Computed values

We ran r²SCAN on substitutional Zn on the Mo site at the (112)[1-10] symmetric tilt grain boundary of C11b MoSi2 (1.22 solute atoms per nm²) (remark: not checked against measurements) and found that its segregation energy from the same sort of site in bulk MoSi2 (negative if bound) at the most stable site is -0.85 eV.